{"formula": "fluorinated β-Ga2O3(010), with 2.9 terminal F and 8.7 bridging F per nm²", "case": "etch step HF(g) → F (on 1 Ga) + H (on 1 O) (HF splitting its H-F bond, starting over Ga and O), 1.37 nm² cell", "xc": "r²SCAN+rVV10", "remark": "the surface is metastable, as it has a lower form", "ZPE(TS) − ZPE(adsorbed reactant) [eV]": -0.07, "ΔZPE (separated reactants → TS) [eV]": 0.01, "zero-point contribution to the adsorption energy of the reactant [eV]": 0.07, "zero-point energy difference, product minus isolated reactants [eV]": 0.12}
{"formula": "W(110) with 0.9 F per nm² on its terrace", "case": "etch step *WO2 + *F → WO2F(g) (the W is an adatom, and takes F from the terrace), 1.13 nm² cell", "xc": "r²SCAN+rVV10", "zero-point energy correction to the barrier height [eV]": -0.01}
{"formula": "Ge(110) with H termination away from the reaction site", "case": "reaction SiCl4(g) → SiCl3* + Cl* (dissociative adsorption) at two bonded surface atoms (bare Ge and bare Ge), 1.36 nm² cell", "xc": "r²SCAN+rVV10", "zero-point correction to Ea from the adsorbed state [eV]": 0.00, "ZPE(TS) − ZPE(separated reactants) [eV]": 0.01, "ZPE contribution to the adsorption energy of the precursor state before reaction [eV]": 0.01, "zero-point vibrational contribution to the energy of reaction, with the separated reactants as the zero of energy and the product as the final state [eV]": 0.03}
{"formula": "α-cristobalite SiO2(101) with 4.9 single silanols per nm²", "case": "reaction O-SiH2(NEt2)* + O → O-SiH(NEt2)* + OH (hydrogen abstraction by a radical; following O-H* + SiH2(NEt2)2 → O-SiH2(NEt2)* + HNEt2; the grafted Si is bonded to one O of the surface), 1.63 nm² cell", "xc": "r²SCAN+rVV10", "remark": "the saddle may be that of another motion", "zero-point correction to Ea from the adsorbed state [eV]": -0.01, "ZPE(TS) − ZPE(separated reactants) [eV]": 0.00}
{"formula": "unrelaxed (coherent) Si₀.₅Ge₀.₅(001)-(2×1) layer with the in-plane lattice of Si, −2.0% strain, H-terminated surface", "case": "reaction H* + H* → H2(g) (recombinative desorption) at the two atoms of one dimer (Ge-H and Ge-H), 2.36 nm² cell", "xc": "r²SCAN+rVV10", "remark": "one random arrangement of the alloy; other bonds change too; the surface rearranged as it relaxed", "ΔZPE‡ [eV]": -0.11, "zero-point energy correction to the reaction energy to the separated products [eV]": -0.14}
{"formula": "clean (11-20) surface of GaN", "case": "reaction H2O(g) → OH* + H* (dissociative adsorption; OH goes to the Ga atom and H to the N atom) at two bonded surface atoms (bare Ga and bare N), 1.14 nm² cell", "xc": "r²SCAN+rVV10", "zero-point correction to Ea from the adsorbed state [eV]": -0.13, "ZPE(TS) − ZPE(separated reactants) [eV]": -0.01, "ZPE contribution to the adsorption energy of the precursor state before reaction [eV]": 0.12, "zero-point vibrational contribution to the energy of reaction, with the separated reactants as the zero of energy and the product as the final state [eV]": 0.10}
{"formula": "Si(100)-(2×1)-H with singly H-terminated dimer atoms", "case": "reaction Si-H* + Hf(NEtMe)4 → Si-NEtMe* + HfH(NEtMe)3 (ligand's swap with surface hydrogen), 1.18 nm² cell", "xc": "r²SCAN+rVV10", "remark": "crowded by its periodic images", "zero-point correction to Ea from the adsorbed state [eV]": -0.02, "ZPE(TS) − ZPE(separated reactants) [eV]": -0.02}
{"formula": "β-phase Si₃N₄(0001) with surface group densities of 6.0 nm⁻² (NH₂) and 6.0 nm⁻² (NH)", "case": "reaction N-H* + SiH2I2 → N-SiH2I* + HI (first ligand exchange), 1.50 nm² cell", "xc": "r²SCAN+rVV10", "zero-point correction to Ea from the adsorbed state [eV]": 0.01, "ZPE(TS) − ZPE(separated reactants) [eV]": 0.08, "ZPE contribution to the adsorption energy of the precursor state before reaction [eV]": 0.07, "ΔE_ZPE of the overall reaction, from separated reactants to separated products [eV]": -0.14}
{"formula": "unpassivated, adsorbate-free Ge(001) surface, 2×1", "case": "reaction GeH4(g) → GeH3* + H* (dissociative adsorption; GeH3 goes to the Sn atom and H to the Ge atom) at the two atoms of one dimer (bare Ge and bare Sn), 2.56 nm² cell", "xc": "r²SCAN+rVV10", "remark": "the saddle covers only part of the step", "zero-point correction to Ea from the adsorbed state [eV]": -0.05, "ZPE(TS) − ZPE(separated reactants) [eV]": -0.03}
{"formula": "otherwise clean Si(001)-2×1, with one P atom just under the site", "case": "reaction SiH2Cl* → SiHCl* + H* (decomposition of an adsorbed fragment; the group's H moves to a surface Si atom that is three or more bonds from its site, and its Si atom bonds to a surface Si atom that is two bonds from its site) at the two atoms of one dimer (Si-SiH2Cl and Si-Cl), 2.36 nm² cell", "xc": "r²SCAN+rVV10", "remark": "a bare dimer is flat rather than buckled in some state; its electronic state is in doubt", "ΔZPE‡ [eV]": -0.10, "ΔE_ZPE of the reaction [eV]": 0.01}
{"formula": "β-ZrF4(-111)", "case": "ligand transfer F* + HCl → Cl* + HF, which hands Cl to a top Zr atom (originally bonded to 6 F), 1.80 nm² cell", "xc": "r²SCAN+rVV10", "zero-point vibrational energy correction to the barrier from the adsorbed state [eV]": -0.03, "ΔZPE of the transition state relative to the separated reactants [eV]": 0.02, "zero-point energy contribution to the adsorption energy prior to reaction [eV]": 0.05, "zero-point contribution to the reaction energy with reactants and products both at infinite separation [eV]": 0.05}
{"formula": "H-covered 4H-SiC(0001) with bilayer steps", "case": "reaction SiH4(g) + H* → SiH3* + H2(g) (exchange with a surface group; the molecule's Si atom gives one of its own H atoms to the leaving group, and takes the surface's) at a surface C atom at a step's edge, 2.62 nm² cell", "xc": "r²SCAN+rVV10", "remark": "the saddle covers only a later part of the step", "zero-point correction to Ea from the adsorbed state [eV]": -0.21, "ZPE(TS) − ZPE(separated reactants) [eV]": -0.19}
{"formula": "bare AlN(10-10) slab", "case": "etch step CH3Cl(g) → CH3 (on 1 Al and 1 N) + Cl (on 1 Al) (CH3Cl breaking its C-Cl bond), 0.93 nm² cell", "xc": "r²SCAN+rVV10", "ZPE(TS) − ZPE(adsorbed reactant) [eV]": -0.04, "ΔZPE (separated reactants → TS) [eV]": -0.01, "zero-point contribution to the adsorption energy of the reactant [eV]": 0.03, "zero-point energy difference, product minus isolated reactants [eV]": 0.03}
{"formula": "unmodified α-MoO₃(010) surface", "case": "ligand transfer O* + Htfac → O-H* + tfac* (tfac = trifluoroacetylacetonate), which hands tfac to a top Mo atom (originally bonded to 6 O), 1.29 nm² cell", "xc": "r²SCAN+rVV10", "remark": "the slab may be too thin", "zero-point vibrational energy correction to the barrier from the adsorbed state [eV]": -0.05, "ΔZPE of the transition state relative to the separated reactants [eV]": -0.04, "zero-point energy contribution to the adsorption energy prior to reaction [eV]": 0.01, "difference in zero-point vibrational energy between the product and the separated reactants [eV]": -0.01}
{"formula": "bare amorphous HfO2", "case": "ligand transfer O* + COCl2 → O-COCl* + Cl*, which hands Cl to a top Hf atom (originally bonded to 5 O), 1.19 nm² cell", "xc": "r²SCAN+rVV10", "remark": "one patch of a glass that a learned potential made", "zero-point vibrational energy correction to the barrier from the adsorbed state [eV]": -0.04, "ΔZPE of the transition state relative to the separated reactants [eV]": 0.00, "zero-point energy contribution to the adsorption energy prior to reaction [eV]": 0.04, "difference in zero-point vibrational energy between the product and the separated reactants [eV]": 0.06}
{"formula": "H-terminated Si(001)-(2×1) with a subsurface Ga neighbour (one atom, just below the reaction site)", "case": "reaction H* + H* → H2(g) (recombinative desorption) at the two atoms of one dimer (Si-H and Si-H), 2.36 nm² cell", "xc": "r²SCAN+rVV10", "ΔZPE‡ [eV]": -0.09, "zero-point energy correction to the reaction energy to the separated products [eV]": -0.13}